First-principles data

formula  theory  result
Pm-3m CoAl(111) on R-3m Sr3P2O8(0001)  r²SCAN+rVV10  smallest cross-interface atomic separation 1.94 angstrom; interfacial dipole shift 2.80 eV
Cmce CoGe2(201) on R3m MoS2(0001)  r²SCAN+rVV10  smallest cross-interface atomic separation 2.20 angstrom; interfacial dipole shift 0.00 eV
P4_2/mnm IrO2(110) on Pnnm PtO2(110)  r²SCAN+rVV10  smallest cross-interface atomic separation 1.97 angstrom; interfacial dipole shift -0.96 eV
I4/mcm Hf2Ge(101) on P4/nmm CaHCl(001)  r²SCAN+rVV10  smallest cross-interface atomic separation 2.63 angstrom; interfacial dipole shift 0.63 eV
Cmcm TiSi2(021) on Pnma LaCrO3(001)  r²SCAN+rVV10  smallest cross-interface atomic separation 1.67 angstrom; interfacial dipole shift 1.25 eV
Pm-3m PdCu3(100) on R-3m Sb2Te3(0001)  r²SCAN+rVV10  smallest cross-interface atomic separation 2.49 angstrom; interfacial dipole shift 0.58 eV
P2_1/c MoO2(010) on F-43m GaP(110)  r²SCAN+rVV10  smallest cross-interface atomic separation 1.66 angstrom; interfacial dipole shift 0.00 eV
P4_2/mnm IrO2(110) on P4/mmm K2PdCl4(001)  r²SCAN+rVV10  smallest cross-interface atomic separation 2.67 angstrom; interfacial dipole shift 1.84 eV
P6_3/mmc ZrNi3(10-10) on R-3m Bi2Se3(0001)  r²SCAN+rVV10  smallest cross-interface atomic separation 2.20 angstrom; interfacial dipole shift -0.34 eV
P-3m1 Ta2C(01-11) on Fm-3m CaF2(110)  r²SCAN+rVV10  smallest cross-interface atomic separation 2.07 angstrom; interfacial dipole shift 2.39 eV
R-3m Bi(0001) on Pn-3m SiC2N4(111)  r²SCAN+rVV10  smallest cross-interface atomic separation 2.38 angstrom
Fm-3m YB12(100) on Pca2_1 CoAsS(010)  r²SCAN+rVV10  smallest cross-interface atomic separation 1.92 angstrom; interfacial dipole shift -1.26 eV
Fdd2 Y3Ge5(010) on P4/nmm TmOI(001)  r²SCAN+rVV10  smallest cross-interface atomic separation 3.36 angstrom; interfacial dipole shift 0.52 eV
P-3m1 Sb2Te(0001) on R-3m MgAl2Se4(0001)  r²SCAN+rVV10  smallest cross-interface atomic separation 3.72 angstrom; interfacial dipole shift 0.09 eV
Pm-3m LaZn(100) on F-43m TiNiSn(100)  r²SCAN+rVV10  smallest cross-interface atomic separation 2.33 angstrom; interfacial dipole shift 0.09 eV
P-4m2 AlGaAs2(001) [zincblende (100)] on I-42d ZnGeAs2(100), fit 3  r²SCAN+rVV10  min. cross-interface atomic distance 2.40 angstrom